First-principles data

B on Al's site next to Zr on Al's site in wurtzite AlN (space group P63mc) (charge 0, spin 1/2, about C1 symmetry, nucleus: N with 3 Al at 1.86 to 1.87 Å and 1 Zr at 2.11 Å, 2.11 Å from the atom with the most spin) was studied in r2SCAN on HSE06 geometries (remark: in a test radical the isotropic part was over 25% off the all-electron value), where its ¹⁴N Fermi contact hyperfine constant equals 0.34 MHz and its dipolar hyperfine coupling T of ¹⁴N (A∥ = A$_{iso}$ + 2T) equals 1.60 MHz.
Os$_{\mathrm{Ga}}$ in gallium nitride (charge +3, spin 1, about C3v symmetry, nucleus: N with 1 Os at 1.86 Å and 3 Ga at 2.07 to 2.09 Å, 1.86 Å from the atom with the most spin, mean of 3 alike) was studied in HSE06, where its ¹⁴N Fermi contact hyperfine constant equals 0.42 MHz, its dipolar hyperfine coupling T of ¹⁴N (A∥ = A$_{iso}$ + 2T) equals -2.18 MHz, its ¹⁴N quadrupole coupling constant e²qQ/h equals 1.14 MHz, its η$_{EFG}$ equals 0.26, its ∫(ρ↑ − ρ↓) dV over the atom's Voronoi cell equals 0.131 electrons and its integrated s spin density inside the atomic PAW sphere equals 0.002 electrons.